DFT results

Sr2La2O5 [Cmce], (110) surface
functional: r2SCAN meta-GGA
remark: with the H2O split
ΔE$_{ads}$(H$_2$O) at a metal/metalloid cation site: -2.39 eV
ΔΔE_ads(H$_2$O − NH$_3$) at a metal/metalloid ion site: -1.62 eV

MnVO4 [Imma], (001) surface
functional: r2SCAN+U
ΔE$_{ads}$(H$_2$O) at a metal/metalloid cation site: -0.74 eV
ΔE$_{ads}$(NH$_3$) at a metal/metalloid cation site: -0.93 eV
ΔΔE_ads(H$_2$O − NH$_3$) at a metal/metalloid ion site: 0.19 eV

Ruddlesden–Popper Ba$_3$Zr$_2$O$_7$(001) surface
functional: r2SCAN meta-GGA
remark: with the H2O split
ΔE$_{ads}$(H$_2$O) at a metal/metalloid cation site: -1.42 eV
ΔΔE_ads(H$_2$O − NH$_3$) at a metal/metalloid ion site: -0.86 eV

ScV$_3$O$_9$(101) surface [C2/c]
functional: r2SCAN+U
ΔE$_{ads}$(H$_2$O) at a metal/metalloid cation site: -1.25 eV
ΔE$_{ads}$(NH$_3$) at a metal/metalloid cation site: -1.38 eV
ΔΔE_ads(H$_2$O − NH$_3$) at a metal/metalloid ion site: 0.13 eV